CH3C(CH)O* on Ir(100)
functional: rev-vdW-DF2
Bader net charge Q_ads: -0.50 e
adsorption-induced work function change at a coverage of one adsorbate per 1.19 nm²: -0.70 eV
highest adsorbate normal-mode frequency (harmonic approximation): 3054 cm⁻¹

InGaZnO4 (amorphous, low density, 5.53 g/cm³), In atom (with a share of the trapped electrons; neighbours O at 2.12, 2.18, 2.25 and 2.41 Å; nearest metal In at 2.84 Å; 1.97 Å from the defect) at an O vacancy with one H 2.5 Å away (charge -1; as H on metal; the missing O was bonded to 4 In; the metals nearest to the vacant site are In at 1.9 Å, In at 2.0 Å, In at 2.5 Å, In at 2.7 Å and Ga at 3.6 Å)
functional: r2SCAN ΔSCF
remark: not checked against measurements; a learned potential made the glass; metals trap two of the electrons, and in HSE06 such forms are almost never as stable as charge +1; includes a lasting rearrangement of the glass; without the cell's charged background, about 0.2 eV higher per unit of positive charge
In 3d core-level binding energy shift relative to the In average in the defect-free film: -0.31 eV